Calculated properties

We ran r2SCAN on the neutral P$_\text{Ga}$ defect (site 3 of 3) in Al$_{5}$Ga$_{3}$N$_{7}$P (space group P3m1, No. 156) (vs. pure elements, 48 atoms/cell) and found that its formation energy is 3.6 eV. We ran LDA on the Bi$_\text{Sn}$ defect in Ba$_{2}$GeSnZn$_{2}$ (space group P$\bar{6}$m2, No. 187) (substituted fraction x = 1/4) and found that its mean density of states in a window of roughly ±0.4 eV centred on E$_{F}$ is 0.396 states/eV per atom.